Calculated properties

According to LAK on r2SCAN geometries, a Ga atom (bonded to 4 O; 3.34 Å from the defect) at interstitial H (charge +1; as a hydroxyl; nearest metals Ga at 2.4 Å, Zn at 2.5 Å, Zn at 2.7 Å, Zn at 2.7 Å and Zn at 3.2 Å) in amorphous InGaZnO4 of low density (4.75 g/cm³) (remark: such values missed their lab check; a learned potential made the glass) has a ⁷¹Ga quadrupolar coupling constant C_Q of 14.4 MHz.